When thermal Rh ALD on Rh(100) with [Rh(hfac)(CO)₂] as precursor and HCOOH as co-reactant (doses: 10 Pa for 2 s then 100 Pa for 10 s, with 5 s purges, hfac: hexafluoroacetylacetonate) is calculated with a mean-field microkinetic model on r2SCAN+rVV10//rev-vdW-DF2 (worse than guessing on published processes) (remark: this model missed its lab check; the model has no sink for the precursor's carbon, so any that stays limits growth; self-limited growth, with solid C favoured), the net GPC (Rh, 400 °C) is 1.8 atoms/nm².